Within r²SCAN, CsRh$_2$As$_2$ in #139 is found to have a mean screening shift of the Rh 3d5/2 core level of 0.25 eV.